Simulation summary

Q: What does PET-OMat-S (machine-learned potential) give for Zn₂WTi₅ [I4/mmm]?
A: The formation energy is -0.1 eV per atom.

Q: What does LDA give for AuMo [Cmme]?
A: The formation energy is 0.1 eV per atom.

Q: What does LDA give for KIBr₂ [R3̄m]?
A: The formation energy is -1.2 eV per atom.

Task: estimate the rVV10 result for Sn₃TiTe₈ [P2/m].
Answer: formation energy -0.2 eV per atom

Q: What does r2SCAN give for ordered Na₂AgP₀.₅Sb₀.₅ [Amm2]?
A: The formation energy is -0.4 eV per atom.

Task: estimate the r2SCAN result for SrCaO2 [R-3m].
Answer: formation energy -3.1 eV per atom

Q: What does PBEsol give for Au2NiGa [P4/mmm]?
A: The formation energy is -0.1 eV per atom.

Task: estimate the LDA result for Rh₂MoMg [P4/mmm].
Answer: formation energy -0.3 eV per atom